Simulation summary

TM gives AlGa$_3$Te$_{10}$ in Cm (remark: doubtful: it includes the strain energy of another functional's geometry) a Ga$_2$Te$_5$–Al$_2$Te$_5$ mixing energy (Cmc21 endmembers as reference) of 0.831 meV/atom.